Simulation summary

H atom loss from gaseous SnH3(CF3) to form SnH2(CF3); ωB97M-V//ωB97X-D3(BJ) (remark: not checked against measurements); energy required to break the bond at T = 0 K: 3.22 eV
gas-phase ion-pair formation e⁻ + CF3CF=CH2 → CF3⁻ + CH2=CF⁺ + e⁻, parent molecule: 2,3,3,3-tetrafluoropropene; r2SCAN-D4//ωB97X-D3(BJ) (remark: not checked against measurements); reaction threshold energy from thermochemistry at 0 K: 11.59 eV
Cu at the coincidence interface of Mo(110) with TiN(001), one solute atom per 0.84 nm², matched at 12:10 surface cells, rotated by 26.2°, TiN strained by -1.9% and -4.1%; DFT-r2SCAN (remark: this method missed its lab check; an idealized interface, with no sites tried inside the TiN; the fracture surfaces are metastable); Rice-Wang strengthening energy per solute atom (positive = strengthening, negative = embrittling), solute remaining on the TiN surface: 2.37 eV; ΔW_sep (solute on the TiN fracture surface): 0.45 J/m^2
silver–hafnium neutral-atom pair in isolation, lowest electronic state found, relative to the separated-atom limit; scalar-relativistic Hartree-Fock (remark: not checked against measurements); interatomic potential energy U(r) at r = 0.9 Å: 393.1 eV; interatomic potential energy U(r) at r = 1 Å: 240.7 eV